Formula & Space group & Functional & Result \\
\hline
NiGe(BO$_3$)$_2$ & R$\bar{3}$, rhombohedral & r²SCAN+U & rms displacement along one axis at 0 K (Ni) 0.038 Å; rms displacement along one axis at 0 K (Ge) 0.032 Å; rms displacement along one axis at 0 K (B) 0.049 Å; rms displacement along one axis at 0 K (O) 0.049 Å \\
Sr$_2$MgP$_2$ & Cmc2$_1$, orthorhombic & r²SCAN+rVV10 & rms displacement along one axis at 0 K (Sr) 0.044 Å; rms displacement along one axis at 0 K (Mg) 0.058 Å; rms displacement along one axis at 0 K (P) 0.053 Å \\